Q: What does PBEsol give for HfNi6Sn in P4/mmm?
A: The density of states within about 0.2 eV of the Fermi energy is 0.343 states/eV per atom, the G_Hill is 94.30 GPa, the isotropic Young's modulus in the Voigt–Reuss–Hill (VRH) scheme is 243.8 GPa, the elastic constant C11 is 288.7 GPa, the elastic constant C12 is 148.4 GPa and the elastic constant C13 is 152.1 GPa.

Q: What does r²SCAN give for Ba2HgGe in Fm-3m?
A: The density of states within about 0.2 eV of the Fermi energy is 0.063 states/eV per atom, the G_Hill is 20.13 GPa, the isotropic Young's modulus in the Voigt–Reuss–Hill (VRH) scheme is 49.71 GPa, the elastic constant C11 is 56.43 GPa, the elastic constant C12 is 18.59 GPa and the elastic constant C44 is 20.99 GPa.

Q: What does vdW-DF2 give for rhombohedral InAl3N3As in R3m, No. 160 (-0.75% biaxial strain in the (0001) plane)?
A: The density of states within about 0.2 eV of the Fermi energy is 0.121 states/eV per atom, the E(ε) − E(0) is 1.147 meV atom⁻¹ and the average in-plane normal stress (+ tensile, − compressive) is -1.512 GPa.

Q: What does SG4 give for monoclinic TiRhAu in C2/c, No. 15 (on the lattice of TiRhCu)?
A: The density of states within about 0.2 eV of the Fermi energy is 0.481 states/eV per atom.

Q: What does rSCAN give for tetragonal HfAu5Al in P4/mmm, No. 123 (on the lattice of HfPt5Al)?
A: The density of states within about 0.2 eV of the Fermi energy is 0.531 states/eV per atom.

Task: estimate the rSCAN result for hexagonal ScZn2 in P6/mmm, No. 191.
Answer: density of states within about 0.2 eV of the Fermi energy 0.588 states/eV per atom and average Fermi velocity 5.443 10⁵ m/s

Q: What does HSE06 give for tetragonal Ni7Al in I4/mmm, No. 139 (+0.75% biaxial strain in the (100) plane)?
A: The density of states within about 0.2 eV of the Fermi energy is 0.283 states/eV per atom, the near-E_F spin polarization is -10.64 % and the largest local magnetic moment (spin contribution) is 0.993 μB.

Q: What does HISS give for TaV2Si6 in C222 (on the lattice of TaNb2Si6)?
A: The density of states within about 0.2 eV of the Fermi energy is 0.309 states/eV per atom.

Task: estimate the r²SCAN result for tetragonal CdSnO2 in I-42d, No. 122 (on the lattice of CdZnO2).
Answer: density of states within about 0.2 eV of the Fermi energy 0.238 states/eV per atom

Q: What does HSE06 give for cubic La3CaAu in Pm-3m, No. 221 (on the lattice of Sr3CaAu)?
A: The density of states within about 0.2 eV of the Fermi energy is 2.441 states/eV per atom.

Q: What does r2SCAN+SOC give for rhombohedral Ti3C2 in R-3c, No. 167?
A: The density of states within about 0.2 eV of the Fermi energy is 0.612 states/eV per atom.

Task: estimate the rSCAN result for orthorhombic SrZnInSi2 in Imm2, No. 44.
Answer: density of states within about 0.2 eV of the Fermi energy 0.208 states/eV per atom

Q: What does PBEsol give for cubic RbSrMg4 in F-43m, No. 216 (remark: doubtful)?
A: The density of states within about 0.2 eV of the Fermi energy is 0.805 states/eV per atom.

Q: What does LDA give for tetragonal CoNi2 in I4/mmm, No. 139?
A: The density of states within about 0.2 eV of the Fermi energy is 1.018 states/eV per atom, the average Fermi velocity is 3.350 10⁵ m/s, the near-E_F spin polarization is -69.46 % and the largest local magnetic moment (spin contribution) is 1.774 μB.

Q: What does AM05 give for ZrTiAs in I4/mmm (at 5 GPa)?
A: The density of states within about 0.2 eV of the Fermi energy is 0.527 states/eV per atom.

Q: What does HISS give for tetragonal W5Nb3 in P-4m2, No. 115 (on the lattice of W5Mo3) (remark: doubtful)?
A: The density of states within about 0.2 eV of the Fermi energy is 0.656 states/eV per atom.

Task: estimate the HSE06 result for Pd2In3 in P-3m1 (-1.6% biaxial strain in the (0001) plane).
Answer: density of states within about 0.2 eV of the Fermi energy 0.236 states/eV per atom

Task: estimate the rev-vdW-DF2 result for trigonal La3C2 in P-3m1, No. 164.
Answer: density of states within about 0.2 eV of the Fermi energy 0.458 states/eV per atom

Task: estimate the vdW-DF2 result for orthorhombic Sn3Si6C in Imm2, No. 44 (at 2 GPa).
Answer: density of states within about 0.2 eV of the Fermi energy 0.137 states/eV per atom

Q: What does AM05+SOC give for cubic Nb3Co in Fm-3m, No. 225?
A: The density of states within about 0.2 eV of the Fermi energy is 0.881 states/eV per atom.

Q: What does rev-vdW-DF2 give for trigonal Hf3S5Te in P3m1, No. 156?
A: The density of states within about 0.2 eV of the Fermi energy is 0.214 states/eV per atom.

Q: What does r²SCAN give for tetragonal PdAg8 in I4/mmm, No. 139?
A: The density of states within about 0.2 eV of the Fermi energy is 0.246 states/eV per atom.

Task: estimate the PBEsol result for α-Ta2C in P-3m1.
Answer: density of states within about 0.2 eV of the Fermi energy 0.237 states/eV per atom, average Fermi velocity 4.457 10⁵ m/s, ħω_p (directional average) 3.588 eV, in-plane Drude plasma frequency 3.457 eV, c-axis Drude plasma frequency 3.838 eV and ρ × λ (directional average) 22.70 10⁻¹⁶ Ω m²

Q: What does LDA give for Sr2RhZn in R3m?
A: The density of states within about 0.2 eV of the Fermi energy is 0.655 states/eV per atom.

Task: estimate the AM05 result for Sc3GaO in Pmmm.
Answer: density of states within about 0.2 eV of the Fermi energy 0.546 states/eV per atom and E − E(Pm-3m) 99.25 meV atom⁻¹

Task: estimate the r²SCAN result for CeNi2B2C in I4/mmm.
Answer: density of states within about 0.2 eV of the Fermi energy 0.906 states/eV per atom

Task: estimate the PBEsol+SOC result for CaIrAs in P-6m2.
Answer: density of states within about 0.2 eV of the Fermi energy 0.694 states/eV per atom and average Fermi velocity 4.562 10⁵ m/s

Task: estimate the HSE06 result for tetragonal In2Pd3Zn in P4/mmm, No. 123 (on the lattice of Mg2Pd3Zn).
Answer: density of states within about 0.2 eV of the Fermi energy 0.326 states/eV per atom

Q: What does PBEsol give for tetragonal CoPt2Sn in P4/mmm, No. 123 (remark: not the ground state)?
A: The density of states within about 0.2 eV of the Fermi energy is 0.695 states/eV per atom, the average Fermi velocity is 1.977 10⁵ m/s, the near-E_F spin polarization is -63.28 %, the G_Hill is 92.38 GPa, the isotropic Young's modulus in the Voigt–Reuss–Hill (VRH) scheme is 242.7 GPa and the elastic constant C11 is 308.9 GPa.

Task: estimate the PBEsol result for tetragonal CaScSb in P4/nmm, No. 129.
Answer: density of states within about 0.2 eV of the Fermi energy 1.110 states/eV per atom, G_Hill 32.18 GPa, isotropic Young's modulus in the Voigt–Reuss–Hill (VRH) scheme 80.08 GPa, elastic constant C11 88.56 GPa, elastic constant C12 31.80 GPa and elastic constant C13 32.29 GPa

Task: estimate the r²SCAN result for rhombohedral InGeTe2 in R-3m, No. 166 (+3% biaxial strain in the (0001) plane, other dimensions held).
Answer: density of states within about 0.2 eV of the Fermi energy 0.439 states/eV per atom, average Fermi velocity 7.171 10⁵ m/s, ħω_p (directional average) 4.920 eV, in-plane Drude plasma frequency 4.804 eV, c-axis Drude plasma frequency 5.142 eV and ρ × λ (directional average) 16.54 10⁻¹⁶ Ω m²

Task: estimate the HSE06 result for Ti2MoAl in Ama2.
Answer: density of states within about 0.2 eV of the Fermi energy 0.684 states/eV per atom